DFT results

* NaMn7O7F (P3m1), +0.8% uniaxial strain along [0001]: DFT (PBE) (remark: not the ground state) highest spin magnetic moment among all atomic sites 4.005 μ_B, strain-induced change in total energy 0.128 meV per atom, σ_uniaxial (tensile > 0) 0.438 GPa
* CsO (Immm), +2% biaxial strain in the (100) plane: vdW-DF-C09 strain-induced change in total energy 3.538 meV per atom, average in-plane normal stress (+ tensile, − compressive) 1.169 GPa